Computed values

Calculations on the (101) NbSn surface (Pnma) (slab: large) with r2SCAN meta-GGA yield an energy of hydrogen adsorption with the regularized-restored SCAN (r²SCAN) functional of -0.83 eV, an energy of nitrogen adsorption with the regularized-restored SCAN (r²SCAN) functional of -1.74 eV and an E_ads(H) − E_ads(N) (r2SCAN) of 0.909 eV.

With r2SCAN meta-GGA, we obtain for the (001) TiWCu surface (P4/nmm) an energy of hydrogen adsorption with the regularized-restored SCAN (r²SCAN) functional of -0.79 eV, a DFT-r2SCAN OH adsorption energy of -2.222 eV and a r2SCAN adsorption energy of H relative to that of OH of 1.44 eV.

With r2SCAN meta-GGA, we obtain for the (001) surface of BaFe2As2 (I4/mmm) an energy of hydrogen adsorption with the regularized-restored SCAN (r²SCAN) functional of 0.34 eV, an energy of nitrogen adsorption with the regularized-restored SCAN (r²SCAN) functional of 1.33 eV and an E_ads(H) − E_ads(N) (r2SCAN) of -1.00 eV.

With r2SCAN meta-GGA, we obtain for the (101) surface of DyPtAl (Pnma) (slab: large) an energy of hydrogen adsorption with the regularized-restored SCAN (r²SCAN) functional of -0.692 eV, a DFT-r2SCAN CO adsorption energy of -1.58 eV and a r2SCAN adsorption energy of H relative to that of CO of 0.89 eV.